DFT results

A 2D sheet of WSSe [P-3m1] (3-layer stack) was studied in PBE+D3(BJ), where its average electron effective mass equals 0.56 mₑ.
A sheet of In2TeSe [C2/m] (1 layer) was studied in rev-vdW-DF2, where its average electron effective mass equals 0.42 mₑ.
Within PBEsol+D3, a 2D sheet of MgPb3I8 [P2/m] (1-layer) is found to have an average electron effective mass of 0.28 mₑ.
ScInO3 [R32] was studied in PBE, where its average electron effective mass equals 0.35 mₑ.